First-principles data

We ran PBEsol on HSE06 geometries on a missing oxygen atom (VO) in bixbyite In2O3 (Ia-3) (charge +1, spin 1/2, about C1 symmetry, nucleus: In with 6 O at 2.17 to 2.28 Å, 3.36 Å from the atom with the most spin) (remark: probably depends on the cell's size; the isotropic part lacks core polarization) and found that its isotropic hyperfine coupling constant a_iso for ¹¹⁵In is 190 MHz and its ¹¹⁵In anisotropic HF coupling A_aniso (A∥ = A_iso + 2A_aniso) is 0.35 MHz. When a manganese dopant on a gallium site (MnGa) in ZnGaInO4 (P2/m) (Ga and Zn ordered in rows, charge 0, spin 2, about Cs symmetry, nucleus: In with 6 O at 2.15 to 2.27 Å, 3.66 Å from the atom with the most spin) is calculated with DD-PBE0 on HSE06 geometries (remark: the isotropic part lacks core polarization), the isotropic hyperfine coupling constant a_iso for ¹¹⁵In is 7.72 MHz and the ¹¹⁵In anisotropic HF coupling A_aniso (A∥ = A_iso + 2A_aniso) is 0.68 MHz.